O6 Pt1 Sr1 Te1 (P312, trigonal), (11-20)-oriented surface, 5.2 Å slab | HISS (remark: doubtful: it includes the strain energy of another functional's geometry) | surface energy: 1.54 J/m²
Cu1 Rh3 (R-3m, rhombohedral), (11-20)-oriented surface, 13.3 Å slab | r2SCAN | surface energy: 2.46 J/m²
Ba1 Ge2 Mg2 Zn2 (R-3m, rhombohedral), (11-20)-oriented surface, 8.9 Å slab | PBEsol | surface energy: 0.66 J/m²
Ba1 Ga1 (I4/mmm, tetragonal), (100)-oriented surface, 7.3 Å slab | SevenNet-0 (machine-learned potential) | surface energy: 0.31 J/m²
As1 Ga4 N2 P1 (Cm, monoclinic), (010)-oriented surface, 8.8 Å slab | r2SCAN | surface energy: 0.19 J/m²
Au2 Ba1 Ge1 Te4 (I222, orthorhombic), (010)-oriented surface, 15.9 Å slab | r2SCAN | surface energy: 0.16 J/m²
Ag2 Au3 Sn3 (P6₃/mcm, hexagonal), (10-11)-oriented surface, 11.2 Å slab | HSE06 (remark: doubtful: it includes the strain energy of another functional's geometry) | surface energy: 0.54 J/m²
C1 Ge1 Si1 Sn1 (Pmm2, orthorhombic), (010)-oriented surface, 9.4 Å slab | MACE-MPA-0 (machine-learned potential) | surface energy: 0.91 J/m²